Calculated properties

gas-phase dissociation AcOEt⁺ → CH3C(O)OCH2 + CH3⁺, parent molecule: ethyl acetate by ωB97M-V//ωB97X-D3(BJ) (remark: not checked against measurements; a structure keeps a stray imaginary mode) → energy change on dissociation at 0 K 3.64 eV
the gas-phase dissociation WCp(CO)⁻ → W(CO) + Cp⁻ by ωB97M-V//ωB97X-D3(BJ) (remark: not checked against measurements; a ground state's spin is unsure; spin-contaminated; the ion may have a lower form) → energy change on dissociation at 0 K 3.92 eV
gas-phase cleavage of the parent ion AlFI<sub>2</sub>⁺ into the fragment ion AlI<sub>2</sub>⁺ and atomic F by ωB97M-V//ωB97X-D3(BJ) (remark: not checked against measurements) → energy change on dissociation at 0 K 3.85 eV
the gas-phase dissociation PbMe⁺ → Pb + CH3⁺ by ωB97M-V//ωB97X-D3(BJ) (remark: not checked against measurements; an atom's spin-orbit lowering may be too small) → energy change on dissociation at 0 K 4.62 eV